First-principles data

| Crystal | Symmetry | System | Functional | Remark | Result |
|---|---|---|---|---|---|
| Cu2Se | P-3m1 | - | r2SCAN | doubtful | avg. Fermi velocity vF 4.765 10⁵ m/s |
| CaIn2Bi | P4/mmm | - | HLE17 | doubtful | avg. Fermi velocity vF 7.181 10⁵ m/s |
| Ni₃Ga | I4/mmm, #139 | - | MS1 | - | avg. Fermi velocity vF 1.688 10⁵ m/s |
| SnGe | C2/m | -3.6% biaxial strain in the (010) plane, other dimensions held | PBEsol | doubtful | avg. Fermi velocity vF 9.413 10⁵ m/s |
| EuNi | Cmcm, #63 | - | PBEsol | - | avg. Fermi velocity vF 0.443 10⁵ m/s; spin polarisation of the electronic states near the Fermi level 93.17 %; max. atomic spin moment ms 6.543 Bohr magnetons |
| In₂NAs | R3m, #160 | - | MS2 | doubtful | avg. Fermi velocity vF 3.685 10⁵ m/s |
| Ba2IrAu | R3m | -2.4% biaxial strain in the (0001) plane | PBEsol | - | avg. Fermi velocity vF 2.503 10⁵ m/s; E_strain 15.35 meV per atom; mean in-plane stress (negative in compression) -2.772 GPa |
| WPt₃ | R-3m, #166 | - | PBEsol | doubtful | avg. Fermi velocity vF 5.175 10⁵ m/s |